Simulation summary

Within MS2, CoAg2Al5 [P-3m1] (+0.8% uniaxial strain along [0001]) is found to have a magnetization M of 0.1 μB/atom.

Within DFT (PBEsol), CuAl2O4 spinel (remark: not the ground state) is found to have a magnetization M of 0.0 μB/atom.

InAlO3 [P63/mmc] (+1% biaxial strain in the (0001) plane, other dimensions held) was studied in HSE06@PBE, where its calculated energy gap equals 3.8 eV.

Within PBE+U, ScMn2O5 [Cmcm] is found to have a maximum local spin moment of 3.650 μ_B.